Computed values

r2SCAN+rVV10 with spin–orbit coupling gives an intralayer Fe interstitial in free-standing monolayer InSe (remark: the same atoms are lower as another defect; its charges may be different centres; such values missed their lab check) a transition level above valence band (+1/0) of 1.02 eV, a transition level below conduction band (+1/0) of 1.02 eV, a transition level relative to the vacuum level (+1/0) of -5.22 eV, a transition level above valence band (0/-1) of 2.63 eV, a transition level below conduction band (0/-1) of -0.59 eV and a transition level relative to the vacuum level (0/-1) of -3.61 eV.

HISS predicts that scandium on the silicon site in 3C-SiC (spin state with total moment 1 μB for defect charge 0 and 0 μB for defect charge -1) (remark: this method missed its lab check) has a transition level above valence band (0/-1) of 0.81 eV and a transition level below conduction band (0/-1) of 1.94 eV. Experiment gives SiC (6H, P63mc) a defect level above the valence band of 0.55 eV (for Sc, acceptor, thermal ionisation energy, one of two values, Hall or admittance spectroscopy).

r2SCAN+rVV10 with HSE06 band edges predicts that Pt on Hf's site in 1T-HfS2 (P-3m1) (remark: spin-orbit coupling matters here, and is left out; less sure for a partly filled d or f shell; a charge may not be stable) has a transition level above valence band (0/-1) of 1.71 eV, a transition level below conduction band (0/-1) of 0.15 eV, a transition level above valence band (-1/-2) of 1.82 eV and a transition level below conduction band (-1/-2) of 0.03 eV.

DD-RSH-CAM predicts that Pd on Al's site in Al4Sb3As (P-43m) (an ordered alloy) (remark: spin-orbit coupling matters here, and is left out; less sure for a partly filled d or f shell; a charge may not be stable) has a transition level above valence band (-1/-2) of 1.30 eV and a transition level below conduction band (-1/-2) of 0.17 eV.

HSE gives silver on the aluminum site in alpha-Al2O3 (spin state with total moment 1 μB for defect charge -1 and 0 μB for defect charge -2) a transition level above valence band (-1/-2) of 3.72 eV and a transition level below conduction band (-1/-2) of 4.40 eV.

HSE gives Li on Al's site in GaAlSb2 (P-4m2) (an ordered alloy) (remark: spin-orbit coupling matters here, and is left out; may be too deep) a transition level above valence band (-1/-2) of 0.43 eV and a transition level below conduction band (-1/-2) of 0.67 eV.

DD-RSH-CAM gives a phosphorus interstitial defect in BiSbTe3 (P2/m, #10) (atomically ordered alloy) (remark: an unsure finite-size correction; a lower state may be missing; spin-orbit coupling matters here, and is left out; a charge may not be stable; this method missed its lab check) a transition level above valence band (+3/-1) of 0.17 eV and a transition level below conduction band (+3/-1) of 0.30 eV.

rev-vdW-DF2 predicts that Ti_Mo point defect in 1L Janus MoSSe (2H), free-standing (remark: such values missed their lab check) has a transition level above valence band (+1/0) of -0.20 eV, a transition level below conduction band (+1/0) of 1.82 eV, a transition level relative to the vacuum level (+1/0) of -6.06 eV, a transition level above valence band (0/-1) of 0.64 eV, a transition level below conduction band (0/-1) of 0.97 eV and a transition level relative to the vacuum level (0/-1) of -5.22 eV.

HSE gives sodium on the aluminum site in luzonite-type Ga0.75Al0.25As (atomically ordered alloy) a transition level above valence band (0/-1) of 0.30 eV, a transition level below conduction band (0/-1) of 1.37 eV, a transition level above valence band (-1/-2) of 0.75 eV and a transition level below conduction band (-1/-2) of 0.93 eV.

DD-RSH-CAM predicts that Rh on Cd's site in zinc-blende CdS (F-43m) (remark: less sure for a partly filled d or f shell; a charge may not be stable) has a transition level above valence band (+2/+1) of 0.16 eV and a transition level below conduction band (+2/+1) of 2.52 eV.

DD-RSH-CAM predicts that bismuth on the germanium site in cristobalite-like GeSe2 (I-42d, #122) (remark: spin-orbit coupling matters here, and is left out; a charge may not be stable; this method missed its lab check) has a transition level above valence band (+1/0) of 0.97 eV, a transition level below conduction band (+1/0) of 1.88 eV, a transition level above valence band (0/-1) of 1.13 eV and a transition level below conduction band (0/-1) of 1.72 eV.

r2SCAN with HSE06 band edges gives palladium on the niobium site in ferroelectric LiNbO3 (remark: less sure for a partly filled d or f shell; a charge may not be stable; the carriers may be the host's own; the host's gap is unsure) a transition level above valence band (-4/-5) of 4.74 eV and a transition level below conduction band (-4/-5) of 0.29 eV.